DFT results

Calculations on gaseous GeH3(NiPr2)⁺ (doublet, cation of: (diisopropylamino)germane) with ωB97X-D3(BJ) yield a zero-point energy of 5.997 eV.
Calculations on the etch step CHF3(g) → CHF (on 1 N) + 2 F (each on 1 Si), with the surface's Si-N parted (CHF3 breaking its C-F bond) on adsorbate-free β-Si3N4(0001) (simulation cell of 1.50 nm²) with transition-state theory on rev-vdW-DF2//r²SCAN+rVV10 (remark: not checked against measurements; the surface is metastable, as it has a lower form) yield a log10 of the rate constant of crossing the barrier in s⁻¹ (from the start of the path, 25 °C) of 11.0, a log10 of the rate constant of crossing the barrier in s⁻¹ (from the start of the path, 250 °C) of 11.8 and a log10 of the rate constant of crossing the barrier in s⁻¹ (from the start of the path, 600 °C) of 12.2.
With PBE0-D3(BJ)//ωB97X-D3(BJ), we obtain for the gas-phase dissociation ZrCl4(PMe3) → ZrCl4 + PMe3 (remark: not checked against measurements) a bond dissociation energy at 0 K of 1.11 eV.
With rev-vdW-DF2, we obtain for Al(C2H5)3 on the C2H5-modified CuAl2(001) slab (θ phase, aluminum termination, initial C2H5 surface density 4.1 per nm²) (in-plane cell area 1.46 nm²) (remark: the surface itself rearranges) a net Bader charge on the adsorbate of -0.01 e, a work function change on adsorption of 0.21 eV and a highest harmonic wavenumber of the adsorbate of 2995 cm-1.
Calculations on gaseous Ru(allyl)Br(CO)3 (name: (allyl)bromotricarbonylruthenium) with PBE0-D3(BJ)//ωB97X-D3(BJ) (remark: not checked against measurements) yield a vertical ionization energy of 8.77 eV, an adiabatic ionization energy of 8.31 eV, an adiabatic electron affinity (the anion is rearranged) of 1.27 eV and an anion vertical detachment energy (the anion is rearranged) of 2.69 eV.
Calculations on wurtzite GaN with Sc on 41.7% of the cation sites (stress-free, one quasi-random Ga28Sc20N48 cell, single domain) with PBEsol (remark: the same calculation in r2SCAN+rVV10 missed its lab check) yield a piezoelectric constant d33 of 20.4 pm/V, a piezoelectric constant d31 of -7.7 pm/V, a piezoelectric constant d15 of -3.3 pm/V and a piezoelectric constant d33,f of a clamped film (along c) of 10.27 pm/V.
With rev-vdW-DF2, we obtain for CH2CH2OH/Co(0001) a shortest bond from adsorbate C to surface Co of 2.10 Å, a shortest bond from adsorbate O to surface Co of 2.15 Å, a longest C-H bond length within the adsorbate of 1.14 Å, a C-C bond length within the adsorbate of 1.52 Å, a C-O bond length within the adsorbate of 1.46 Å and a O-H bond length within the adsorbate of 0.98 Å.
With r²SCAN-D4//PBE0-D3(BJ), we obtain for the gas-phase reaction B(iPr)3 → B(iPr)2 + iPr (remark: not checked against measurements) a bond dissociation enthalpy at 298 K of 360.4 kJ/mol.
Calculations on the reaction Hf-O + HF → Hf-F + H-O of one molecule with one Hf-O bond in a-HfAl2O5 (for one 2.01 Å bond chosen for a low-energy transition state, attacked Hf bonded to 6 O, leaving O bonded to 2 Al and 1 Hf at 107° and 136° to that bond) with r²SCAN+rVV10 (remark: this method missed its lab check on reaction energies; a learned potential made the glass; other bonds change too; the search is unsure in glasses with a metal; the molecule falls apart with no barrier; the attacked bond doesn't fully break) yield a free energy of reaction (each gas at 1 bar, 25 °C) of 0.29 eV, a free energy of reaction (each gas at 1 bar, 400 °C) of 0.89 eV and a free energy of reaction (each gas at 1 bar, 900 °C) of 1.66 eV.
Calculations on an In atom (bonded to 6 O; 3.73 Å from the defect) at an O vacancy holding one H (charge +1; as H on metal; the missing O was bonded to 4 In; nearest metals In at 2.1 Å, In at 2.2 Å, In at 2.3 Å, In at 2.6 Å and In at 3.5 Å) in amorphous 10:1:1 indium-gallium-zinc oxide with r²SCAN (remark: such values missed their lab check, which had only other elements; a learned potential made the glass) yield a quadrupole coupling C_Q of ¹¹⁵In of 154 MHz and a field-gradient asymmetry η of 0.07.
Calculations on an In atom (bonded to 6 O; to 5 O without the defect; 3.42 Å from the defect) at interstitial H (charge -1; as a hydroxyl; nearest metals Ga at 2.3 Å, In at 2.7 Å, In at 2.7 Å, Zn at 3.1 Å and In at 3.2 Å) in amorphous 3:1:2 indium-gallium-zinc oxide with r²SCAN (remark: such values missed their lab check, which had only other elements; a learned potential made the glass; metals trap two of the electrons, and in HSE06 such forms are almost never as stable as charge +1; includes a lasting rearrangement of the glass) yield a quadrupole coupling C_Q of ¹¹⁵In of 142 MHz and a field-gradient asymmetry η of 0.78.
Calculations on a single C adatom on Al(111) with transition-state theory on RPBE (remark: the same calculation in r2SCAN+rVV10 missed its lab check on barriers; the prefactor is assumed, and may be tenfold off) yield a rate per path of hopping in the easiest direction (25 °C) of 3000 s⁻¹, a rate per path of hopping in the easiest direction (100 °C) of 280000 s⁻¹, a rate per path of hopping in the easiest direction (250 °C) of 5.4e+07 s⁻¹ and a rate per path of hopping in the easiest direction (400 °C) of 1.1e+09 s⁻¹.
With r²SCAN, we obtain for an O atom (bonded to 3 In; 3.59 Å from the defect) at an O vacancy holding two H (charge +2; as one H on metal and a hydroxyl; the missing O was bonded to 2 Ga and 1 Zn; nearest metals Ga at 1.8 Å, Zn at 2.0 Å, Ga at 2.7 Å, Zn at 3.1 Å and Zn at 3.6 Å) in low-density amorphous InGaZnO4 (5.24 g/cm³) (remark: such values missed their lab check; a learned potential made the glass) a quadrupole coupling C_Q of ¹⁷O of 5.71 MHz and a field-gradient asymmetry η of 0.16.
With PBE0-D3(BJ)//ωB97X-D3(BJ), we obtain for gaseous MoMeF2 (name: difluoro(methyl)molybdenum) (remark: the doublet is spin-contaminated, so the true gap may differ much) an electronic energy of the doublet relative to the quartet of 0.61 eV.
Calculations on the reaction O-SiI3* + H → O-SiI2* + HI (ligand's removal by a hydrogen atom; following O-H* + SiI4 → O-SiI3* + HI; the grafted Si is bonded to one O of the surface) on α-cristobalite SiO2(101) with a single-silanol surface concentration of 4.9 × 10¹⁴ cm⁻² (in-plane supercell area of 1.63 nm²) with HSE06-D3(BJ)//r²SCAN+rVV10 yield a calculated gap of the thin slab with its surface states (before the step) of 4.74 eV, a highest occupied level of the slab (before the step, relative to vacuum) of -7.37 eV, a lowest unoccupied level of the slab (before the step, relative to vacuum) of -2.63 eV, a calculated gap of the thin slab with its surface states (after the step, with any gaseous product gone) of 2.33 eV, a highest occupied level of the slab (after the step, with any gaseous product gone, relative to vacuum) of -6.31 eV and a lowest unoccupied level of the slab (after the step, with any gaseous product gone, relative to vacuum) of -3.98 eV.
With PBEsol, we obtain for SrZrO3 crystallized in a perovskite lattice (monodomain Pnma phase, (110) film biaxially strained by -2%, pseudocubic setting with a ≤ b, fixed-strain response at 0 K) (remark: not checked against measurements) a mean static permittivity of 31.5, a static permittivity normal to the film of 36.1, a static permittivity along a of 33.2, a static permittivity along b of 33.2 and a static permittivity along c of 28.1.
Calculations on the gas-phase electron-impact dissociative ionization NHBr + e⁻ → Br⁺ + NH + 2e⁻ with B2GP-PLYP-D3(BJ)//ωB97X-D3(BJ) (remark: not checked against measurements) yield a thermochemical threshold energy at 0 K of 13.70 eV.
Calculations on Cr on La's site in hexagonal La2O3 [P-3m1] (in its lowest form at each charge) with r²SCAN (remark: the supercell may bias an open shell's anisotropy; not checked against measurements) yield a lowest principal value of the elastic dipole (positive if it expands the crystal) (charge -1, Fermi level at the valence band top) of -7.1 eV, a middle principal value of the elastic dipole (positive if it expands the crystal) (charge -1, Fermi level at the valence band top) of 1.7 eV and a highest principal value of the elastic dipole (positive if it expands the crystal) (charge -1, Fermi level at the valence band top) of 2.5 eV.
With ωB97M-V/C-PCM//B3LYP-D4, we obtain for the oxidation of the Si–Ge bond in the SiGe cluster model SiH(GeH3)(OH)-GeH3 by H2O2 in aqueous solution (3 additional explicit water molecules, 1 M etchant, stepwise oxidation) (remark: this method missed its lab check; in ωB97M-V/SMD it lies below a neighboring minimum, so is no barrier from that side) a Gibbs energy of the first transition state relative to the separated reactants (Si-O forms and H transfer, 25 °C) of 74.1 kJ/mol and a Gibbs energy of the second transition state relative to the separated reactants (H transfer, 25 °C) of 73.0 kJ/mol.
With r²SCAN+rVV10, we obtain for XeF2 on (2×1) Si0.5Ge0.5(100) with the dimer dangling bonds saturated by chlorine, one Cl per dimer atom (molecular adsorption, coverage 0.82 nm⁻²) (remark: not checked against measurements; one random arrangement of the alloy; at best metastable, as a reacted form is lower in r2SCAN+rVV10) an adsorption energy (negative if bound) of -0.43 eV.
Calculations on the point defect Fe_Sn in rutile SnO2 (charge +1, spin 3/2, about D2h symmetry, nucleus: Sn with 6 O at 2.04 to 2.12 Å, 3.17 Å from the atom with the most spin, mean of 2 alike) with r²SCAN on HSE06 geometries (remark: the ground state is unsure; the isotropic part lacks core polarization) yield an isotropic ¹¹⁹Sn hyperfine coupling a of -71.7 MHz and an axial ¹¹⁹Sn hyperfine coupling b (A∥ = a + 2b) of -4.14 MHz.
With RPBE//r²SCAN+rVV10, we obtain for the removal of one surface atom as RuF(g) on initially clean Ru(0001) after adsorption of 11.9 F atoms per nm² (surface area of 0.76 nm² per cell) (remark: not checked against measurements; an upper bound) a removal energy (at the easiest site found, with any ligands taken from the surface) of 5.47 eV.
Calculations on a polar o-phase (Pca21) ZrO2(001) capacitor with NiO2-terminated LaNiO3(001) top and bottom electrodes shorted together (8 cation planes thick, cubic perovskite LaNiO3 strained to fit the film, abrupt single-domain model, polarization counted from cubic fluorite) with LDA on r²SCAN+rVV10 geometries (remark: not checked against measurements; the electrode is strained by up to 5.7%; an electrode reconstructed; carriers spilled into the film in r2SCAN+rVV10, so barriers and fields reflect a pinned band edge, not the interface) yield an out-of-plane electric field in the film (negative if it opposes the polarization) of -1.2 MV/cm.
Calculations on an Au_Si-Te_Si pair in diamond cubic Si (total spin moment of 1 μB in the 0 charge state and 0 μB in the -1 charge state) with HSE06 (remark: the carrier changes its orbital on the way; from an extrapolated curve; such barriers missed their lab check, and real ones can be far lower) yield a classical capture barrier from the configuration-coordinate curves (hole capture at charge -1) of 0.98 eV.